We ran DFT (r2SCAN) on AcMnGe (I41md) and found that its crystal density is 7.55 g/cm^3, its decomposition energy ΔEd (compound minus competing phases) is 8 meV/atom and its cohesive energy Ec is 4.15 eV atom⁻¹. We ran r²SCAN+rVV10 on Ta3BN (Cmcm) and found that its total magnetic moment per atom is 0.00 Bohr magnetons per atom. We ran DFT (r2SCAN) on Li2Pt (P6/mmm) and found that its ΔEf is -0.56 eV atom⁻¹. When CrNaO3 (C2/c) is calculated with DFT (PBE), the ΔEf is -1.89 eV atom⁻¹. When NaCr2O4 (Fd-3m) is calculated with DFT (r2SCAN), the calculated band-gap energy is 0.00 eV. We ran DFT (r2SCAN) on PtB (P63/mmc) and found that its crystal density is 15.54 g/cm^3, its decomposition energy ΔEd (compound minus competing phases) is 280 meV/atom, its cohesive energy Ec is 5.87 eV atom⁻¹ and its DOS(EF) is 0.43 per eV per atom. In the lab, it shows a density of 17.253 g/cm³ (X-ray). When LaNTeZn (P4/nmm) is calculated with DFT (r2SCAN) (remark: the magnetic order is undecided), the total magnetic moment per atom is 0.04 Bohr magnetons per atom. When MnO6Sr2W (P21/c) is calculated with DFT (r2SCAN), the total magnetic moment per atom is 0.00 Bohr magnetons per atom.